Simulation summary

HSE06 run on diamond cubic Si, Nb interstitial, charge +2, spin 3/2, about Td symmetry, nucleus: Si with 4 Si at 2.36 Å, 9.73 Å from the atom with the most spin, mean of 12 alike (remark: sensitive to the k-mesh; the isotropic part lacks core polarization) finished: Fermi-contact hyperfine coupling a for silicon-29 = -0.70 MHz, A_dip(²⁹Si) (A∥ = A_iso + 2A_dip) = -0.11 MHz
r2SCAN on HSE06 geometries run on α-quartz SiO2 in P3_221, B on the Si site, charge +1, spin 1, about C2 symmetry, nucleus: Si with 4 O at 1.60 to 1.63 Å, 3.87 Å from the atom with the most spin, mean of 2 alike (remark: a lower, rearranged state exists; HSE06, which gave the structure, may spread the hole too far; the isotropic part lacks core polarization) finished: Fermi-contact hyperfine coupling a for silicon-29 = 1.86 MHz, A_dip(²⁹Si) (A∥ = A_iso + 2A_dip) = -0.14 MHz
r2SCAN on HSE06 geometries run on β-Si3N4, S on the N site, charge -2, spin 1/2, on the N site with 3 Si at a mean 1.74 Å, about C1 symmetry, nucleus: Si with 3 N at 1.77 to 1.85 Å and 1 Si at 2.44 Å, 3.03 Å from the atom with the most spin (remark: this charge is never the stable one; the isotropic part lacks core polarization) finished: Fermi-contact hyperfine coupling a for silicon-29 = -17.0 MHz, A_dip(²⁹Si) (A∥ = A_iso + 2A_dip) = -12.3 MHz
HSE06 run on 4H-SiC in P6_3mc, Co interstitial, 4H polytype, charge +1, spin 1, about C3v symmetry, nucleus: Si with 4 C at 1.87 to 1.88 Å, 3.96 Å from the atom with the most spin, mean of 3 alike (remark: the isotropic part lacks core polarization) finished: Fermi-contact hyperfine coupling a for silicon-29 = -16.6 MHz, A_dip(²⁹Si) (A∥ = A_iso + 2A_dip) = -1.85 MHz